## NiBeP (F4̄3m)
r²SCAN results
elastic shear modulus: 21 GPa
Young's modulus E: 61 GPa

## ordered CdGa₀.₅Al₀.₅SbTe (Pm)
r²SCAN+rVV10 results
elastic shear modulus: 21 GPa
Young's modulus E: 56 GPa

## NbMoSi₄P₈ (Pm)
r²SCAN+D4 results
elastic shear modulus: 38 GPa
Young's modulus E: 92 GPa

## BaAu₂SnS₄ (I222)
r²SCAN+rVV10 results
elastic shear modulus: 12 GPa
Young's modulus E: 32 GPa

## Mg₂CuAgSb₂ (I4̄c2)
r²SCAN+rVV10 results
elastic shear modulus: 30.7 GPa
Young's modulus E: 80.2 GPa

## WNiB₂ (Pmma)
r²SCAN results
elastic shear modulus: 151 GPa
Young's modulus E: 391 GPa

## Zr4N5 (C2/m)
GGA-PBEsol results
elastic shear modulus: 124 GPa
Young's modulus E: 312 GPa

## LuAu₃O₆ (C2/m)
r²SCAN results
elastic shear modulus: 37 GPa
Young's modulus E: 99 GPa

## YCoWO₆ (Pna2₁)
r²SCAN+rVV10 results
elastic shear modulus: 108 GPa
Young's modulus E: 274 GPa

## B₃AsSe₂ (P3m1)
r²SCAN+rVV10 results
elastic shear modulus: 49 GPa
Young's modulus E: 117 GPa

## Mg₃Sn₆As₈ (P4₃32)
r²SCAN+rVV10 results
elastic shear modulus: 21 GPa
Young's modulus E: 53 GPa

## Ba2PI (R-3m)
r²SCAN+rVV10 results
elastic shear modulus: 16 GPa
Young's modulus E: 42 GPa

## CaYSe₂ (P4/mmm)
r²SCAN results
elastic shear modulus: 43 GPa
Young's modulus E: 107 GPa

## Cs2Ga2O(AsO4)2 (P-1)
r²SCAN results
elastic shear modulus: 16 GPa
Young's modulus E: 41 GPa

## Te₂SeO₇ (Pmn2₁)
r²SCAN+D4 results
elastic shear modulus: 20 GPa
Young's modulus E: 49 GPa

## MgTe (P6₃/mmc)
r²SCAN+rVV10 results
elastic shear modulus: 30 GPa
Young's modulus E: 75 GPa